At the r2SCAN+rVV10 level, a shorted FeCAP made of (001)-oriented Pca21 Hf0.5Zr0.5O2 and (111)-oriented, hafnium-terminated HfN electrodes (8 cation layers, ordered alloy, rock-salt HfN strained to match the film, abrupt interfaces, single domain, polarization referenced to cubic fluorite) (remark: not checked against measurements; the electrode is strained by up to 5.3%; the film became distorted at an interface) shows a mid-film out-of-plane polarization as a fraction of the bulk value of 91 %. At the r2SCAN+rVV10 level, a shorted capacitor of wurtzite AlN (0001) between Ti(0001) electrodes (8 cation planes thick, hcp Ti strained to fit the film, single domain) (remark: not checked against measurements; the electrode is strained by up to 5.9%; an interface reacted) shows a mid-film out-of-plane polarization as a fraction of the bulk value of 102 %. According to r2SCAN+rVV10, a shorted capacitor of tetragonal (P4mm) PbTiO3 (001) between Pt(001) electrodes (17 cation planes thick, ending in TiO2, at -2% biaxial strain, fcc Pt strained to fit the film, abrupt single-domain model) (remark: not checked against measurements) has a mid-film out-of-plane polarization as a fraction of the bulk value of 102 %. At the r2SCAN+rVV10 level, a tetragonal KNbO3(001) film (space group P4mm) between two short-circuited SrO-terminated SrIrO3(001) electrodes (17 cation layers, NbO2-terminated, cubic perovskite SrIrO3 strained to match the film, abrupt interfaces, single domain) (remark: not checked against measurements; carriers spilled into the film in r2SCAN+rVV10, so barriers and fields reflect a pinned band edge, not the interface) shows a mid-film out-of-plane polarization as a fraction of the bulk value of 73 %. At the r2SCAN+rVV10 level, a tetragonal PbTiO3(001) film (space group P4mm) between two short-circuited RuO2-terminated SrRuO3(001) electrodes (17 cation planes thick, ending in PbO, cubic perovskite SrRuO3 strained to fit the film, abrupt single-domain model, with Sr in place of all the outermost cations at its top interface, polarized away from the top interface) (remark: not checked against measurements; a band edge is near the Fermi level in r2SCAN+rVV10, so carriers may spill into the film) shows a mid-film out-of-plane polarization as a fraction of the bulk value of 59 %. According to r2SCAN+rVV10, a shorted capacitor of polar (Pca21) Hf0.5Zr0.5O2 (001) between Ti-ended TiN(111) electrodes (8 cation planes thick, ordered alloy, rock-salt TiN strained to fit the film, abrupt single-domain model, polarization counted from cubic fluorite, with 1/2 O added for each outermost cation at its top interface, polarized toward the top interface) (remark: not checked against measurements) has a mid-film out-of-plane polarization as a fraction of the bulk value of 92 %. At the r2SCAN+rVV10 level, the Ir(001)/wz-AlN(0001)/Ir(001) heterostructure under short-circuit conditions (t_FE = 8 cation layers, Ir (FCC) strained to match the FE, single domain, abrupt metal/FE interfaces) (remark: not checked against measurements) shows a mid-film out-of-plane polarization as a fraction of the bulk value of 101 %. According to r2SCAN+rVV10, a shorted capacitor of polar (Pca21) Hf0.5Zr0.5O2 (001) between TaN(110) electrodes (8 cation planes thick, ordered alloy, rock-salt TaN strained to fit the film, abrupt single-domain model, polarization counted from cubic fluorite) (remark: not checked against measurements) has a mid-film out-of-plane polarization as a fraction of the bulk value of 86 %. According to r2SCAN+rVV10, a short-circuited V(110)/HfO2(001)/V(110) capacitor with a polar Pca2_1 film (8 cation layers thick, bcc V strained to match the film, single domain with abrupt interfaces, polarization relative to cubic fluorite) (remark: not checked against measurements) has a mid-film out-of-plane polarization as a fraction of the bulk value of 95 %. According to r2SCAN+rVV10, a shorted capacitor of polar (Pca21) Hf0.5Zr0.5O2 (001) between Mo(110) electrodes (8 cation planes thick, ordered alloy, at -2% biaxial strain, bcc Mo strained to fit the film, abrupt single-domain model, polarization counted from cubic fluorite) (remark: not checked against measurements) has a mid-film out-of-plane polarization as a fraction of the bulk value of 102 %. At the r2SCAN+rVV10 level, a wurtzite GaN(0001) film sandwiched between Nb-terminated NbN(111) electrodes under short-circuit conditions (thickness 8 cation planes, NaCl-type NbN strained to the film, monodomain) (remark: not checked against measurements; an interface reacted; a band edge is near the Fermi level in r2SCAN+rVV10, so carriers may spill into the film) shows a mid-film out-of-plane polarization as a fraction of the bulk value of 99 %. At the r2SCAN+rVV10 level, a shorted capacitor of wurtzite GaN (0001) between Mo-ended MoN(0001) electrodes (8 cation planes thick, NiAs-type MoN strained to fit the film, single domain) (remark: not checked against measurements; an interface reacted; carriers spilled into the film in r2SCAN+rVV10, so barriers and fields reflect a pinned band edge, not the interface) shows a mid-film out-of-plane polarization as a fraction of the bulk value of 101 %. At the r2SCAN+rVV10 level, a short-circuited Cu(110)/Hf0.5Zr0.5O2(001)/Cu(110) capacitor with a polar Pca2_1 film (film thickness 8 cation planes, chemically ordered alloy, face-centered cubic copper strained in-plane to match the film, atomically sharp interfaces, single-domain state, P measured from cubic fluorite) (remark: not checked against measurements) shows a mid-film out-of-plane polarization as a fraction of the bulk value of 108 %. At the r2SCAN+rVV10 level, a shorted FeCAP made of (001)-oriented Pca21 Hf0.5Zr0.5O2 and (111)-oriented, tantalum-terminated TaC electrodes (8 cation layers, ordered alloy, rock-salt TaC strained to match the film, abrupt interfaces, single domain, polarization referenced to cubic fluorite) (remark: not checked against measurements) shows a mid-film out-of-plane polarization as a fraction of the bulk value of 111 %. According to r2SCAN+rVV10, a tetragonal BaTiO3(001) film (space group P4mm) between two short-circuited IrO2-terminated SrIrO3(001) electrodes (17 cation layers, BaO-terminated, cubic perovskite SrIrO3 strained to match the film, abrupt interfaces, single domain) (remark: not checked against measurements; a band edge is near the Fermi level in r2SCAN+rVV10, so carriers may spill into the film) has a mid-film out-of-plane polarization as a fraction of the bulk value of 54 %. At the r2SCAN+rVV10 level, WZ Al0.75Sc0.25N(0001) between (0001)-oriented hafnium plates with no voltage across them (thickness: 8 cation planes, alloy ordering: zigzag chains of the minority cation, electrodes: hcp Hf strained to the film, domain state: single) (remark: not checked against measurements; an interface reacted) shows a mid-film out-of-plane polarization as a fraction of the bulk value of 102 %. At the r2SCAN+rVV10 level, a RuO2(110)/BaTiO3(001)/RuO2(110) capacitor (P4mm film, O-terminated electrodes) under short-circuit conditions (11 cation planes thick, ending in BaO, rutile RuO2 strained to fit the film, single domain) (remark: not checked against measurements; an interface reacted) shows a mid-film out-of-plane polarization as a fraction of the bulk value of 69 %. According to r2SCAN+rVV10, the Rh(110)/wz-AlN(0001)/Rh(110) heterostructure under short-circuit conditions (t_FE = 8 cation layers, Rh (FCC) strained to match the FE, single domain, abrupt metal/FE interfaces) (remark: not checked against measurements) has a mid-film out-of-plane polarization as a fraction of the bulk value of 98 %. According to r2SCAN+rVV10, a shorted capacitor of tetragonal (P4mm) PbTiO3 (001) between Pd(001) electrodes (16 cation planes thick, ending in TiO2 below and PbO above, fcc Pd strained to fit the film, abrupt single-domain model, polarized toward the top interface) (remark: not checked against measurements) has a mid-film out-of-plane polarization as a fraction of the bulk value of 93 %. At the r2SCAN+rVV10 level, a polar orthorhombic Hf0.5Zr0.5O2(001) thin film (space group Pca2_1) with iridium (001) top and bottom electrodes shorted together (film thickness 8 cation planes, chemically ordered alloy, face-centered cubic iridium strained in-plane to match the film, atomically sharp interfaces, single-domain state, P measured from cubic fluorite) (remark: not checked against measurements; the electrode is strained by up to 7.4%; an electrode reconstructed) shows a mid-film out-of-plane polarization as a fraction of the bulk value of 113 %. According to r2SCAN+rVV10, WZ Al0.67Sc0.33N(0001) between (0001)-oriented titanium plates with no voltage across them (thickness: 8 cation planes, alloy ordering: zigzag chains of the minority cation, electrodes: hcp Ti strained to the film, domain state: single) (remark: not checked against measurements; an electrode reconstructed; an interface reacted) has a mid-film out-of-plane polarization as a fraction of the bulk value of 101 %. At the r2SCAN+rVV10 level, the short-circuited V/KNbO3/V heterostructure (tetragonal P4mm film, all layers (001)-oriented) (NbO2-terminated film of 17 cation planes, bcc V electrodes coherently strained to the film, sharp interfaces, monodomain) (remark: not checked against measurements; the electrode is strained by up to 5.8%; carriers spilled into the film in r2SCAN+rVV10, so barriers and fields reflect a pinned band edge, not the interface) shows a mid-film out-of-plane polarization as a fraction of the bulk value of 76 %. According to r2SCAN+rVV10, a shorted MIM structure with rhodium-terminated RhAl(001) plates and a (001)-oriented P4mm BaTiO3 insulator (BaO-terminated film of 17 cation planes, RhAl electrodes (CsCl structure) coherently strained to the film, sharp interfaces, monodomain) (remark: not checked against measurements; the electrode is strained by up to 5.7%) has a mid-film out-of-plane polarization as a fraction of the bulk value of 102 %. At the r2SCAN+rVV10 level, the short-circuited Ag/BaTiO3/Ag heterostructure (tetragonal P4mm film, all layers (001)-oriented) (16 cation planes thick, ending in TiO2 below and BaO above, fcc Ag strained to fit the film, abrupt single-domain model, polarized toward the top interface) (remark: not checked against measurements; carriers spilled into the film in r2SCAN+rVV10, so barriers and fields reflect a pinned band edge, not the interface) shows a mid-film out-of-plane polarization as a fraction of the bulk value of 99 %. At the r2SCAN+rVV10 level, the short-circuited Pt/BaTiO3/Pt heterostructure (tetragonal P4mm film, all layers (001)-oriented) (21 cation planes thick, ending in BaO, fcc Pt strained to fit the film, abrupt single-domain model) (remark: not checked against measurements) shows a mid-film out-of-plane polarization as a fraction of the bulk value of 110 %. At the r2SCAN+rVV10 level, the Al(111)/wz-Al0.67Sc0.33N(0001)/Al(111) heterostructure under short-circuit conditions (8 cation planes thick, ordered alloy with zigzag chains of the rarer cation, fcc Al strained to fit the film, abrupt single-domain model, with 1/3 N removed for each outermost cation at its top interface, polarized toward the top interface) (remark: not checked against measurements; an electrode reconstructed) shows a mid-film out-of-plane polarization as a fraction of the bulk value of 98 %. At the r2SCAN+rVV10 level, the short-circuited Ir/KNbO3/Ir heterostructure (tetragonal P4mm film, all layers (001)-oriented) (17 cation planes thick, ending in KO, fcc Ir strained to fit the film, abrupt single-domain model) (remark: not checked against measurements; carriers spilled into the film in r2SCAN+rVV10, so barriers and fields reflect a pinned band edge, not the interface) shows a mid-film out-of-plane polarization as a fraction of the bulk value of 86 %. At the r2SCAN+rVV10 level, a short-circuited Ru(0001)/Hf0.5Zr0.5O2(111)/Ru(0001) capacitor with a polar Pca2_1 film (6 cation planes thick, ordered alloy, hcp Ru strained to fit the film, abrupt single-domain model, polarization counted from cubic fluorite, with Al in place of all the outermost cations and 1/2 O removed for each outermost cation at its top interface, polarized away from the top interface) (remark: not checked against measurements) shows a mid-film out-of-plane polarization as a fraction of the bulk value of 103 %. At the r2SCAN+rVV10 level, a shorted capacitor of polar (Pca21) HfO2 (001) between Ta(110) electrodes (8 cation planes thick, bcc Ta strained to fit the film, abrupt single-domain model, polarization counted from cubic fluorite) (remark: not checked against measurements) shows a mid-film out-of-plane polarization as a fraction of the bulk value of 109 %. At the r2SCAN+rVV10 level, WZ AlN(0001) between (0001)-oriented rhenium plates with no voltage across them (8 cation planes thick, hcp Re strained to fit the film, abrupt single-domain model) (remark: not checked against measurements) shows a mid-film out-of-plane polarization as a fraction of the bulk value of 100 %. At the r2SCAN+rVV10 level, a shorted capacitor of wurtzite ZnO (0001) between N-ended NbN(111) electrodes (8 cation planes thick, rock-salt NbN strained to fit the film, abrupt single-domain model) (remark: not checked against measurements; an electrode reconstructed; carriers spilled into the film in r2SCAN+rVV10, so barriers and fields reflect a pinned band edge, not the interface) shows a mid-film out-of-plane polarization as a fraction of the bulk value of 101 %. According to r2SCAN+rVV10, a shorted capacitor of polar (Pca21) Hf0.5Zr0.5O2 (001) between W(110) electrodes (8 cation planes thick, ordered alloy, bcc W strained to fit the film, abrupt single-domain model, polarization counted from cubic fluorite, with Ta in place of all the outermost cations and 1/2 O added for each outermost cation at its top interface, polarized away from the top interface) (remark: not checked against measurements) has a mid-film out-of-plane polarization as a fraction of the bulk value of 100 %.